DFT results

Q: What does PET-OMat-S (machine-learned potential) give for MoFeIrGe in R3m?
A: The E_f is -0.05 eV per atom.

Task: estimate the DFT (r2SCAN) result for Ni5PbGe in P4/mmm.
Answer: E_f 0.02 eV per atom

Task: estimate the DD-PBE0 result for C5H11NO2 in P21/c (at 4 GPa).
Answer: calculated electronic band gap 9.52 eV

Q: What does PBEsol+DMFT give for Zr4CrS4 in I4/m?
A: The long-time d-shell moment in the paramagnet (maximum over sites) is 0.496 Bohr magnetons, the maximum equal-time d-shell moment is 1.735 Bohr magnetons and the ratio of the quasiparticle effective mass to the band mass is 1.142.

Task: estimate the DFT (r2SCAN) result for TiNbCu4Al2 in P4/mmm (+1% (001) biaxial strain).
Answer: V/N 13.8 Å^3/atom

Task: estimate the BEEF-vdW result for TiMoSnS6 in R3 (remark: doubtful: the gap is so narrow that the bands may be inverted).
Answer: harmonic mean of the directional hole effective masses 0.836 m_0

Q: What does DFT (r2SCAN) give for AuSnSb in P213?
A: The E_f is -0.11 eV per atom.

Q: What does DFT-PBEsol give for Cr3Si-type trimolybdenum silicide (+1.5% (001) biaxial strain)?
A: The strain energy is 10.66 meV per atom and the average in-plane stress (tensile positive) is 7.878 GPa.

Q: What does TASK give for Al2SeSCl2 in Pm (-2.4% uniaxial strain along [010])?
A: The harmonic mean of the directional hole effective masses is 0.731 m_0 and the median photon energy of the optical transitions is 9.670 eV.

Q: What does DFT-PBEsol give for Y3AsO6 in R-3?
A: The G_H is 58.29 GPa, the isotropic Young's modulus in the Voigt–Reuss–Hill (VRH) scheme is 154.6 GPa, the C11 is 242.4 GPa, the C12 is 96.54 GPa and the C13 is 116.8 GPa.

Task: estimate the vdW-DF-C09 result for a free-standing 2D crystal of zinc dibromide.
Answer: E_vac − E_CBM 3.43 eV

Q: What does DFT (r2SCAN) give for ordered Mg0.25Zn0.75Po in P-43m?
A: The harmonic mean of the directional hole effective masses is 0.086 m_0, the G_H is 16.68 GPa, the isotropic Young's modulus in the Voigt–Reuss–Hill (VRH) scheme is 43.82 GPa, the C11 is 53.69 GPa and the C12 is 31.84 GPa.

Task: estimate the DFT-PBEsol result for Ru2FeAl in Fm-3m (+1.6% biaxial strain in (110), no Poisson relaxation) (remark: not the ground state).
Answer: calculated electronic band gap 0.00 eV

Task: estimate the DFT-PBEsol result for RbAlSe2O8 in P-3m1.
Answer: lowest zone-center optical phonon frequency (negative if imaginary) -148.2 cm-1

Q: What does AK13 give for sulfur mononitride in P21/c (remark: doubtful)?
A: The CBM effective mass is 3.44 m_0.

Q: What does AM05 give for Nb6GaSn in Pm-3?
A: The density of states within about 0.2 eV of the Fermi energy is 1.545 states/eV per atom.

Task: estimate the DFT-PBEsol result for Cr3NbHf2N6 in P3m1 (under 10 GPa pressure).
Answer: net spin moment 0.57 μ_B/atom

Task: estimate the DFT (r2SCAN) result for ZrV2WN2 in P21/m.
Answer: mass density 9.480 g/cm³ and mean NN distance 2.106 Å

Task: estimate the hybrid DFT (HSE06) result for anti-CdI2-type tantalum hemicarbide (+3% (11-20) biaxial strain).
Answer: density of states within about 0.2 eV of the Fermi energy 0.154 states/eV per atom

Q: What does DFT (r2SCAN) give for HfGeSeTe3 in Cmc21 (at 2 GPa)?
A: The calculated direct gap E_g,dir is 0.563 eV.

Q: What does PBEsol+DMFT give for VMnAl2 in P4/mmm (-3% (001) biaxial strain)?
A: The long-time d-shell moment in the paramagnet (maximum over sites) is 2.343 Bohr magnetons and the maximum equal-time d-shell moment is 2.805 Bohr magnetons.

Task: estimate the DFT-PBEsol result for HfPd2Al in P63/mmc.
Answer: calculated electronic band gap 0.00 eV
Measurements on HfPd2Al (L2_1, Fm-3m) find a band gap of 0 eV (a metal, no gap).

Task: estimate the OFR2 result for LaPtPdIn2 in P4/nmm ([110]–[001] shear strain: +2.25%).
Answer: calculated electronic band gap 0.00 eV

Q: What does r²SCAN+rVV10 give for Hf3Fe4Al in R-3m?
A: The V/N is 14.1 Å^3/atom.

Q: What does DFT (r2SCAN) give for MnPdNi in C2/m?
A: The V/N is 13.4 Å^3/atom.

Task: estimate the hybrid DFT (HSE06) result for Rb2TeO2F4 in I4/m (-0.75% uniaxial strain along [100]).
Answer: V/N 20.0 Å^3/atom

Q: What does DFT (r2SCAN) give for Nb3Si5C8 in P3m1 (at 2 GPa)?
A: The density of states within about 0.4 eV of the Fermi energy is 0.326 states/eV per atom.

Task: estimate the DFT-PBEsol result for Mg5S3Se2 in Immm.
Answer: V/N 18.5 Å^3/atom

Task: estimate the hybrid DFT (HSE06) result for lithium gallium nitride in Ia-3 (-2% (110) biaxial strain).
Answer: CBM effective mass 0.37 m_0

Task: estimate the HISS result for Hf4Ni3Au in Pm.
Answer: V/N 17.0 Å^3/atom

Q: What does DFT (r2SCAN) give for Sr2PdLiAs2 in P-6m2 (uniaxial strain ε = -0.5% along [010])?
A: The density of states within about 0.2 eV of the Fermi energy is 0.451 states/eV per atom, the strain energy is 0.223 meV per atom and the tension-positive uniaxial stress is -0.541 GPa.

Q: What does hybrid DFT (HSE06) give for HNiOF in R3m (all spins aligned parallel)?
A: The net spin moment is 0.50 μ_B/atom.